HISS run on an O vacancy near the interface of amorphous HfO2 on amorphous In3GaZn2O8, 1.7 Å into the amorphous In3GaZn2O8 from interface 1, at a site bonded to 1 Ga + 2 In + 1 Zn (remark: one site in one model; a metastable level in HSE06; the same calculation in HSE06 missed its lab check) finished: Fermi level above the amorphous In3GaZn2O8 VBM at which charge states +1 and 0 have equal formation energy = 1.97 eV
TASK run on W_In + H near the interface of amorphous Al2O3 on amorphous In3GaZn2O8, 2.5 Å into the amorphous In3GaZn2O8 from interface 1 (remark: one site in one model; one charge is only metastable; includes a wider rearrangement of the stack; its depth differs with its charge; the same calculation in HSE06 missed its lab check) finished: Fermi level above the amorphous In3GaZn2O8 VBM at which charge states +4 and +3 have equal formation energy = 3.31 eV